## SnGe in I-4m2, at 4 GPa
DFT (PBE) results
near-Fermi-level density of states (DOS, window half-width ≈ 0.2 eV): 0.401 states/eV per atom
average electron speed at the Fermi level: 13.03 10⁵ m/s

## Co₂PdSi₆ in P-3m1, #164, -3% biaxial strain in the (10-10) plane
DFT-LDA results
near-Fermi-level density of states (DOS, window half-width ≈ 0.2 eV): 0.266 states/eV per atom
E_strained − E_unstrained: 14.15 meV/atom
mean biaxial stress (tension positive): -5.413 GPa

## BRe₃ in Cmcm, #63
PBE+rVV10L results
near-Fermi-level density of states (DOS, window half-width ≈ 0.2 eV): 0.570 states/eV per atom

## FeSe, isolated sheet
DFT (r2SCAN) results
remark: doubtful
near-Fermi-level density of states (DOS, window half-width ≈ 0.2 eV): 0.658 states/eV per atom